DFT results

* O2Sr (310) (space group I4/m, No. 87): DFT-r2SCAN γ_surf 0.33 J/m²
* AlFeIn2O6 (0001) (space group P-6m2, No. 187): r2SCAN+U γ_surf 1.50 J/m²
* F6Fr2RbSc (111) (space group Fm-3m, No. 225): DFT-r2SCAN (remark: perhaps lowered by a distortion) γ_surf 0.64 J/m²
* Cd4Na5O10Re (131) (space group C2/m, No. 12): r2SCAN+rVV10 γ_surf 0.90 J/m²
* Bi3Fe (103) (space group Pnma, No. 62): r2SCAN+rVV10 γ_surf 0.33 J/m²
* TaRhCu (space group I4mm), (103) surface: DFT-r2SCAN γ_surf 2.47 J/m²
* Heusler Co2SnTi (111) (space group Fm-3m, No. 225): DFT-PBEsol γ_surf 2.33 J/m²
* NO2 (space group P21/m), (001) surface: r2SCAN+rVV10 (remark: perhaps lowered by a distortion) γ_surf 0.17 J/m²
* CaNbO3 (space group Pnma), (012) surface: DFT-r2SCAN γ_surf 1.46 J/m²
* FeNi2Si3V3 (140) (space group Amm2, No. 38): DFT-r2SCAN γ_surf 2.38 J/m²
* Li2BaGe (space group Pmmn), (010) surface: DFT-r2SCAN γ_surf 0.57 J/m²
* Ir3Mn (0001) (space group R-3m, No. 166): DFT-r2SCAN γ_surf 2.21 J/m²
* MgPo (10-10) (space group P63mc, No. 186): DFT-r2SCAN γ_surf 0.27 J/m²
* Fe3GaGe2Ti3 (20-21) (space group P-62m, No. 189): DFT-r2SCAN γ_surf 1.98 J/m²
* Fe3La2O7 (010) (space group P21, No. 4): DFT-r2SCAN (remark: may be polar) γ_surf 1.05 J/m²
* BiCs4InSn2 (11-2) (space group C2/c, No. 15): DFT-r2SCAN (remark: may be polar) γ_surf 0.20 J/m²
* CsCu4F12Rb (201) (space group Pmn21, No. 31): r2SCAN+rVV10 (remark: may be polar) γ_surf 0.64 J/m²
* Mn4NbSc (11-23) (space group R3m, No. 160): r2SCAN+rVV10 γ_surf 2.08 J/m²
* VSCl (space group C2/m), (201) surface: r2SCAN+rVV10 γ_surf 0.29 J/m²
* As4Fe4Nb4Ta (110) (space group I4/m, No. 87): DFT-r2SCAN γ_surf 1.61 J/m²
* AlBCuN4P (112) (space group I-4, No. 82): DFT-r2SCAN (remark: may be polar) γ_surf 2.13 J/m²
* Hf3PtC2 (space group Cmcm), (001) surface: DFT-r2SCAN γ_surf 1.85 J/m²
* I3K2Na4P (01-12) (space group P-3m1, No. 164): DFT-r2SCAN γ_surf 0.16 J/m²
* AlC2Mn6Nb (110) (space group Fm-3m, No. 225): DFT-r2SCAN γ_surf 2.17 J/m²
* FeSi2 (100) (space group P4/mmm, No. 123): DFT-r2SCAN γ_surf 1.94 J/m²
* Cl5Cs3Mn (301) (space group I4/mcm, No. 140): r2SCAN+U+rVV10 γ_surf 0.27 J/m²
* AlFe2Mo (111) (space group Fm-3m, No. 225): DFT-r2SCAN γ_surf 2.65 J/m²
* F6FeMo (11-26) (space group R-3, No. 148): r2SCAN+U γ_surf 0.73 J/m²
* Fe2Ta (111) (space group Fd-3m, No. 227): DFT-r2SCAN γ_surf 2.93 J/m²
* AlCMn3 (310) (space group Pm-3m, No. 221): DFT-r2SCAN γ_surf 1.95 J/m²
* AlCo5Si2 (010) (space group Pbam, No. 55): DFT-r2SCAN γ_surf 2.19 J/m²
* CoIr (112) (space group I41/amd, No. 141): DFT-r2SCAN γ_surf 2.18 J/m²